DFT results

Crystal  Space group  System  Method  Remark  Result
copper(I) oxide  Pn-3m  Pt-for-Cu substitution (Pt_Cu)  r²SCAN  -  platinum Bader net charge at a total defect charge of +1 0.13 e; platinum Bader net charge at a total defect charge of 0 0.02 e; platinum Bader net charge at a total defect charge of -1 -0.13 e
anatase (titanium dioxide)  -  Pt interstitial defect (Pt_i)  r²SCAN  -  platinum Bader net charge at a total defect charge of +5 1.68 e; platinum Bader net charge at a total defect charge of +4 1.53 e; platinum Bader net charge at a total defect charge of +2 0.81 e
cubic cadmium telluride  -  Pt-for-Cd substitution (Pt_Cd)  r²SCAN+rVV10  this charge state isn't settled  platinum Bader net charge at a total defect charge of +2 -0.32 e; platinum Bader net charge at a total defect charge of +1 -0.33 e
alpha-gallium(III) oxide  R-3c  Pt-for-Ga substitution (Pt_Ga)  r²SCAN  -  platinum Bader net charge at a total defect charge of +2 1.80 e; platinum Bader net charge at a total defect charge of +1 1.62 e
zincblende indium phosphide  F-43m  Pt-for-In substitution (Pt_In)  r²SCAN+rVV10  this charge state isn't settled  platinum Bader net charge at a total defect charge of +2 -0.23 e; platinum Bader net charge at a total defect charge of -1 -0.34 e
3C-silicon carbide  -  Pt-for-C substitution (Pt_C)  r²SCAN  -  platinum Bader net charge at a total defect charge of +2 -1.78 e; platinum Bader net charge at a total defect charge of +1 -1.82 e; platinum Bader net charge at a total defect charge of 0 -1.82 e
zirconium dioxide  Pca21  Pt-for-Zr substitution (Pt_Zr)  r²SCAN  -  platinum Bader net charge at a total defect charge of +2 1.94 e; platinum Bader net charge at a total defect charge of +1 1.79 e; platinum Bader net charge at a total defect charge of 0 1.62 e; platinum Bader net charge at a total defect charge of -1 1.31 e; platinum Bader net charge at a total defect charge of -2 0.89 e; platinum Bader net charge at a total defect charge of -4 0.05 e
c-silicon  -  Pt on a lattice site (Pt_Si)  r²SCAN  may be far off, from a poor partition  platinum Bader net charge at a total defect charge of +2 -1.57 e; platinum Bader net charge at a total defect charge of +1 -1.73 e; platinum Bader net charge at a total defect charge of 0 -1.90 e; platinum Bader net charge at a total defect charge of -1 -2.04 e
bixbyite indium(III) oxide  Ia-3  Pt interstitial defect (Pt_i)  r²SCAN  -  platinum Bader net charge at a total defect charge of +4 1.36 e; platinum Bader net charge at a total defect charge of +3 1.01 e; platinum Bader net charge at a total defect charge of +2 0.69 e